Computed values

We ran r²SCAN+rVV10 on trichloro(propyl)silane adsorbed on bare Cu(111) slab (0.88 nm² periodic slab model) and found that its E$_{ads}$ of the molecule (negative = bound) is -0.75 eV.

We ran ωB97M-V//r²SCAN+rVV10 on 2,2,6,6-tetramethyl-3,5-heptanedione (enol) adsorbed on methylated a-SiO$_2$ (SiOCH model) with 2.8 Si-CH$_3$ and 1.4 OH per nm² (1.45 nm² periodic slab model) (remark: not checked against measurements; one patch of a glass that a learned potential made; the slab may have a lower form) and found that its E$_{ads}$ of the molecule (negative = bound) is -1.15 eV.

We ran r²SCAN+rVV10 on H2O adsorbed on a full inhibitor layer of benzotriazole (bound by benzotriazole + NH2* → C6H4N3* + NH3; 3.4 per nm²) on amorphous Si$_3$N$_4$ surface with 4.3 NH$_2$ nm⁻² and 4.3 NH nm⁻² (1.16 nm² periodic slab model) (remark: this method missed its lab check on layers' densities and losses; one patch of a glass that a learned potential made; the slab has a lower form) and found that its E$_{ads}$ of the molecule (negative = bound) is -0.65 eV.

We ran HSE06-D3(BJ)//r²SCAN+rVV10 on Mo(CO)6 adsorbed on a full inhibitor layer of methanethiol (bound by MeSH + OH* → CH3S* + H2O; 4.5 per nm²) on amorphous Al2O3 with 7.2 OH per nm² (1.11 nm² cell) (remark: not checked against measurements; includes a rearrangement of the surface; one patch of a glass that a learned potential made; the slab has a lower form) and found that its E$_{ads}$ of the molecule (negative = bound) is -0.79 eV.

When H2O adsorbed on a full inhibitor layer of acetylacetone (enol) (bound by Hacac → C5H7O2* + ½ H2; 2.7 per nm²) on bare W(110) (1.48 nm² cell) is calculated with RPBE//r²SCAN+rVV10 (remark: r2SCAN+rVV10 missed its lab check on layers' densities and losses), the E$_{ads}$ of the molecule (negative = bound) is 0.35 eV.

We ran rev-vdW-DF2//r²SCAN+rVV10 on tetrakis(dimethylamido)hafnium adsorbed on a-HfO$_2$ slab with 6.7 surface OH per nm² (1.19 nm² periodic slab model) (remark: not checked against measurements; includes a rearrangement of the surface; one patch of a glass that a learned potential made) and found that its E$_{ads}$ of the molecule (negative = bound) is -1.68 eV.

When methoxo(methyl)bis(methylcyclopentadienyl)hafnium adsorbed on a full inhibitor layer of 3-hexyne (bound by hexyne → C6H9* + ½ H2; 3.2 per nm²) on bare Ru(0001) slab (1.57 nm² periodic slab model) is calculated with rev-vdW-DF2//r²SCAN+rVV10 (remark: not checked against measurements), the E$_{ads}$ of the molecule (negative = bound) is -0.64 eV.

We ran rev-vdW-DF2//r²SCAN+rVV10 on MoCl5 adsorbed on a full inhibitor layer of 3-hexyne (bound by hexyne → C6H9* + ½ H2; 2.8 per nm²), less one molecule per cell, on pristine TiN(100) (1.78 nm² periodic slab model) (remark: not checked against measurements; its electronic state is in doubt) and found that its E$_{ads}$ of the molecule (negative = bound) is -4.52 eV.